Formula  Symmetry  Case  Theory  Remark  EA [eV]
Cu2WP2Cl2  -  Nb substituting for W in a sheet, 1 in 4  GGA-PBEsol  doubtful  4.18
rhombohedral RbYS$_{2}$ (11$\bar{2}$0)  R$\bar{3}$m, No. 166  8.2 Å film  GGA-PBEsol  -  2.09